Simulation summary

## TiCo2Be (space group Fm-3m)
GGA-PBEsol results
average volume per atom: 10.6 Å³ per atom

## ordered PdGe0.25Si0.75 (space group Pm)
r2SCAN+rVV10 results
density of states within about 0.2 eV of the Fermi energy: 0.261 states/eV per atom

## HgPtBi (space group P4/nmm), external pressure of 1.5 GPa
r2SCAN meta-GGA results
average volume per atom: 21.6 Å³ per atom

## silicon(IV) oxide (space group P1)
DFT-LDA results
remark: doubtful
harmonic average of the effective mass of holes over crystal directions: 4.543 m₀

## Hf3ZrS5Se3 (space group Pm)
DFT-LDA results
E_form: -1.69 eV/atom

## buetschliite (K2CaC2O6)
GGA-PBEsol results
calculated band gap: 4.40 eV

## Sc4Al3N7 (space group R-3m), -2% biaxial strain in the (0001) plane
BLYP results
calculated band gap: 0.52 eV

## ordered Zn0.5Cd0.5Se0.75Te0.25 (space group P3m1)
SevenNet-0 (machine-learned potential) results
Hill shear modulus: 14.19 GPa
isotropic Young's modulus in the Voigt–Reuss–Hill (VRH) scheme: 38.52 GPa
second-order elastic constant C11: 63.89 GPa
second-order elastic constant C12: 37.10 GPa
second-order elastic constant C13: 31.26 GPa
second-order elastic constant C33: 78.22 GPa

## HfAuGa (space group P-6m2), biaxial ε∥ = +1.5%, (0001) plane
GGA-PBE results
density of states within about 0.2 eV of the Fermi energy: 0.483 states/eV per atom
E(ε) − E(0): 6.388 meV per atom
average in-plane stress (tensile positive): 3.846 GPa

## Bi2RuFeO6 (space group C2/m)
LDA (VWN) results
magnetization M: 0.45 μ_B/atom

## TiW (space group Cmmm)
GGA-PBE results
average volume per atom: 16.2 Å³ per atom

## ordered Ge0.625Si0.375 (space group P3m1), uniaxial [0001] strain of -3.6%
PET-OMat-S (machine-learned potential) results
lowest optical phonon frequency at Γ (imaginary shown as negative): 52.41 1/cm

## Nb8N5 (space group P4/mmm)
GGA-PBEsol results
density ρ: 8.393 g/cm³
mean nearest-neighbor separation: 2.152 Å
lattice parameter a: 4.307 Å
unit cell dimension c: 8.672 Å
d_avg (Nb site to first-shell neighbours): 2.157 Å

## CdZrSb2 (space group P3m1)
MACE-MPA-0 (machine-learned potential) results
average volume per atom: 30.8 Å³ per atom

## cubic perovskite SrNbO3 (space group Pm-3m), external pressure of 5 GPa
GGA-PBE results
lattice parameter a: 4.026 Å
density ρ: 5.817 g/cm³
mean nearest-neighbor separation: 2.179 Å
average Nb-site bond length (6 nearest neighbors): 2.013 Å
measured: SrNbO3 (cubic perovskite, Pm-3m) at ambient pressure: a = 4.023 Å

## spinel ZnGa2O4 (space group Fd-3m)
r2SCAN meta-GGA results
average volume per atom: 10.3 Å³ per atom